First-principles data

α-cristobalite SiO₂(101) with a single-silanol density of 4.9 nm⁻², band of the antisymmetric Mo-Cl stretch of Cl bonded to Mo (the lower in wavenumber of 2 such; one mode per cell) at the reacting site before the step O-MoCl4* + NH3 → O-MoCl3(NH2)* + HCl (earlier: MoCl5 binds at O-H and loses Cl as HCl), 1.6 nm² surface cell | r²SCAN+rVV10 | mean length of the stretching bonds 2.293 Å | Cartesian force constant between the bond's two atoms (along the bond) 11.0 eV/Å²
H-terminated Si(100)-(2×1) (one H per dimer atom), band of the antisymmetric Mo-Cl stretch of Cl bonded to Mo (the lower in wavenumber of 2 such; one mode per cell) at the reacting site after the step Si-H* + MoCl5 → Si-MoCl4* + HCl, 1.2 nm² surface cell | rev-vdW-DF2 (remark: the product may have lower forms) | mean length of the stretching bonds 2.324 Å
β-phase Si₃N₄ (0001) surface with areal densities of 6.0 NH₂/nm² and 6.0 NH/nm², band of the N-Si stretch of SiH3 bonded to N (mixed with the Si-N stretch of NH bonded to two Si; one mode per cell) at the reacting site after the step N-H* + SiH3(NiPr2) → N-SiH3* + HNiPr2, 1.5 nm² surface cell | PBEsol (remark: the product may have lower forms) | mean length of the stretching bonds 1.716 Å